DFT results

Within HSE06, MgZr<sub>2</sub>N<sub>3</sub> (001) (space group Pnma, #62) (14.3 Å thick layer) (remark: doubtful: it includes the strain energy of another functional's geometry) is found to have an E<sub>surf</sub> of 2.52 J m⁻².
Within PBEsol, CsKAg<sub>2</sub>F<sub>6</sub> (space group I422, #97) is found to have a calculated electronic band gap of 0.00 eV.